Within HSE06 fit to orders, Monte Carlo, palladium niobium oxide (PdNb2O6) (space group P4_2/mnm) (transition: Néel) is found to have a Néel temperature from HSE06 energy mapping of 8 K.
Within HSE06 fit to orders, Monte Carlo, manganese iridium oxide (MnIrO4) (space group I4_1md) (transition: Néel) is found to have a Néel temperature from HSE06 energy mapping of 175 K.